With rev-vdW-DF2, we obtain for ordered SnPI0.25Br0.75 (space group P1) (remark: doubtful: it includes the strain energy of another functional's geometry) a mixing enthalpy with respect to Cm SnPI and Cm SnPBr of 0.293 meV/atom.